{"formula": "Sc₂O₂Se", "sg": "P3̄m1", "xc": "PBEsol", "C13 [GPa]": 88.77, "C33 [GPa]": 239.0, "C44 [GPa]": 89.99, "Poisson's ratio from the Hill-averaged bulk and shear moduli": 0.269, "longitudinal wave speed cL in a polycrystal [km s⁻¹]": 7.056, "S-wave velocity of the polycrystalline material [km s⁻¹]": 3.968}
{"formula": "CaKCsH₄", "sg": "I4mm", "xc": "PBEsol+D3(BJ)", "C13 [GPa]": 7.83, "C33 [GPa]": 40.71, "C44 [GPa]": 7.47, "Poisson's ratio from the Hill-averaged bulk and shear moduli": 0.244, "longitudinal wave speed cL in a polycrystal [km s⁻¹]": 3.757, "S-wave velocity of the polycrystalline material [km s⁻¹]": 2.187}
{"formula": "PbB₂HfSe₆", "sg": "R3̄", "xc": "PBEsol", "C13 [GPa]": 38.83, "C33 [GPa]": 46.40, "C44 [GPa]": 19.37, "Poisson's ratio from the Hill-averaged bulk and shear moduli": 0.327, "longitudinal wave speed cL in a polycrystal [km s⁻¹]": 3.589, "S-wave velocity of the polycrystalline material [km s⁻¹]": 1.821}
{"formula": "Zn₂RhGd₃", "sg": "P4/mmm", "xc": "PBEsol", "C13 [GPa]": 58.44, "C33 [GPa]": 93.46, "C44 [GPa]": 31.76, "largest local magnetic moment (spin contribution) [μB]": 7.197, "Poisson's ratio from the Hill-averaged bulk and shear moduli": 0.320, "longitudinal wave speed cL in a polycrystal [km s⁻¹]": 3.551}